{"formula": "Cd₂MgSTe₂", "sg": "P3m1", "xc": "PET-OMat-S (machine-learned potential)", "atomic volume [Å³/atom]": 32.2}